Within optB88-vdW, ZnHgS2 (space group I-42d) is found to have an elastic stiffness constant C44 of 28.22 GPa, a highest Γ-point phonon frequency of the simulation cell of 304.2 1/cm, a VRH Poisson's ratio of 0.347, a longitudinal sound velocity v_l (polycrystalline) of 3.909 km s⁻¹, a v_t (polycrystal) of 1.894 km s⁻¹ and a θ_D^el of 221.3 K.
Cu₂Ga₂SSe₃ (space group C2, #5) was studied in PBEsol, where its reciprocal of the direction-averaged inverse hole effective mass equals 0.144 m_0, its isotropic shear modulus μ (Hill approximation) equals 32.54 GPa, its aggregate Young's modulus Y (VRH) equals 85.25 GPa, its highest Γ-point phonon frequency of the simulation cell equals 322.2 1/cm, its mixing energy relative to CuGaSe₂ and CuGaS₂ in the I4̄2d structure equals 3.433 meV/atom and its VRH Poisson's ratio equals 0.310.